Simulation summary

Formula & Case & Functional & Result \\
\hline
Mn(OH)4²⁻ (aq) & tetrahedral, sextet & ωB97M-V/SMD//B3LYP-D4 with no outer waters & IAO charge on Mn 1.36 e; mean IAO partial charge on the OH ligands -0.84 e; net atomic charge of the most positive H from IAO population analysis 0.359 e; integrated spin density on Mn 4.74 \\
aqueous [MnCl(H2O)5]²⁺ & octahedral, quintet & ωB97M-V/SMD//B3LYP-D4 with no outer waters & IAO charge on Mn 1.67 e; IAO charge q(Cl) of the ligand atom -0.47 e; mean net charge per inner-sphere water molecule in the intrinsic atomic orbital basis 0.16 e; net atomic charge of the most positive H from IAO population analysis 0.458 e; integrated spin density on Mn 3.93 \\